1. W2SSe3 [Pmn21], -0.75% (001) biaxial strain: GFN1-xTB (tight binding) hole mass (harmonic mean over directions) 0.781 m_e, energy relative to the unstrained cell 1.355 meV/atom, mean in-plane stress, positive in tension -1.612 GPa
2. alpha-disodium disulfide [P-62m], +2% (0001) biaxial strain: DFT-PBE hole mass (harmonic mean over directions) 1.095 m_e, energy relative to the unstrained cell 3.097 meV/atom, mean in-plane stress, positive in tension 1.260 GPa
3. Ga3P2N [Cmc21], +2.4% uniaxial strain along [001]: vdW-DF-cx hole mass (harmonic mean over directions) 0.270 m_e, energy relative to the unstrained cell 6.095 meV/atom, uniaxial stress, positive in tension 4.685 GPa
4. W3MoSe6Te2 [P3m1], -1.5% (0001) biaxial strain: DFT (LDA) hole mass (harmonic mean over directions) 1.077 m_e
5. Sc5GaN6 [C2/m]: vdW-DF hole mass (harmonic mean over directions) 0.373 m_e
6. LiCu3Al4O8 [C2], -1% (010) biaxial strain: DFT-PBEsol (remark: doubtful) hole mass (harmonic mean over directions) 5.567 m_e
7. InGa3P4 [R3m], +0.8% (11-20) biaxial strain: r2SCAN+rVV10 hole mass (harmonic mean over directions) 0.260 m_e
8. InB5N3P3 [Amm2]: r2SCAN+D3(BJ) hole mass (harmonic mean over directions) 0.188 m_e
9. InS, sheet, +0.8% uniaxial strain in its plane, at right angles to a shortest lattice vector: PBE+D2 (remark: doubtful) hole mass (harmonic mean over directions) 3.751 m_e
10. GeSiO4 [Fmmm], at 8 GPa: DFT-PBEsol (remark: doubtful) hole mass (harmonic mean over directions) 1.669 m_e
11. Pb2ZrTiO6 (lead zirconate titanate 50/50) [Fm-3m]: DFT-r2SCAN hole mass (harmonic mean over directions) 0.479 m_e
12. Na2MnZnP2 [P-4m2]: DFT-PBE hole mass (harmonic mean over directions) 0.388 m_e, largest spin moment on one atom 3.592 μB
13. MgCdAs2O7 [C2]: PBE+D3 (remark: doubtful) hole mass (harmonic mean over directions) 2.053 m_e
14. Na3VO4 (trisodium orthovanadate) [I-42m]: DFT-r2SCAN (remark: doubtful) hole mass (harmonic mean over directions) 6.963 m_e
15. Ba2SnTiO6 [P4mm], shear strain of +4.5% between the [001] and [100] directions: DFT-r2SCAN (remark: doubtful) hole mass (harmonic mean over directions) 1.168 m_e
16. Si2N2O (disilicon dinitride oxide) [Cmc21]: DFT-PBEsol hole mass (harmonic mean over directions) 2.046 m_e
17. CsLiH4SO5 [Cm], -1.5% (001) biaxial strain: DFT-PBE (remark: doubtful) hole mass (harmonic mean over directions) 3.272 m_e
18. Ba2YTaO6 [P4/mmm]: DFT (LDA) (remark: doubtful) hole mass (harmonic mean over directions) 0.706 m_e
19. Al2SiGeO7 [Cm]: AM05 (remark: doubtful) hole mass (harmonic mean over directions) 1.855 m_e
20. Ca2YInTe5 [P21]: DFT-PBE hole mass (harmonic mean over directions) 0.310 m_e, shear modulus (Hill average) 13.12 GPa, Young's modulus (Hill average) 34.48 GPa, Poisson's ratio (Hill average) 0.314, longitudinal speed of sound in a polycrystal 3.059 km/s
21. InGaO3 [R32]: DFT (LDA) (remark: doubtful) hole mass (harmonic mean over directions) 2.272 m_e
22. Cu2GaAlO4 [C2/m]: DFT-PBEsol (remark: doubtful) hole mass (harmonic mean over directions) 1.709 m_e
23. scheelite strontium tungsten oxide, -4.5% (001) biaxial strain: DFT-PBEsol hole mass (harmonic mean over directions) 2.116 m_e, energy relative to the unstrained cell 31.95 meV/atom, mean in-plane stress, positive in tension -8.125 GPa
24. zinc-blende SiGe [F-43m], +0.75% (001) biaxial strain: GFN1-xTB (tight binding) (remark: doubtful: the gap is so narrow that the bands may be inverted) hole mass (harmonic mean over directions) 0.206 m_e